crystal  symmetry  functional  result
Fe2Pd5Au2  C2/m, no. 12  r²SCAN  field gradient Vzz (Au) 8.07 ×10²¹ V/m²; field gradient's asymmetry (Au) 0.15; quadrupole coupling size (Au) 107 MHz; highest NQR line (Au) 53.6 MHz
SrF3  Cmcm, no. 63  r²SCAN  field gradient Vzz (Sr) 4.87 ×10²¹ V/m²; field gradient's asymmetry (Sr) 0.51; quadrupole coupling size (Sr) 36.0 MHz; highest NQR line (Sr) 5.86 MHz
Mn3Ir  Pmmn  r²SCAN  field gradient Vzz (Ir) 9.30 ×10²¹ V/m²; field gradient's asymmetry (Ir) 0.33; quadrupole coupling size (Ir) 184 MHz; highest NQR line (Ir) 93.5 MHz
LiHgPu2O8  Cmmm, no. 65  r2SCAN+U  field gradient Vzz (Hg) -54.1 ×10²¹ V/m²; field gradient's asymmetry (Hg) 0.17